{"formula": "aqueous [TaOF2(OH)3]²⁻", "case": "octahedral, singlet", "xc": "B3LYP-D4/C-PCM with no outer waters", "shortest bond length from Ta to F [Å]": 2.021, "longest bond length from Ta to F [Å]": 2.108, "bond length from Ta to oxo [Å]": 1.802, "shortest bond length from Ta to hydroxide [Å]": 2.021, "longest bond length from Ta to hydroxide [Å]": 2.031}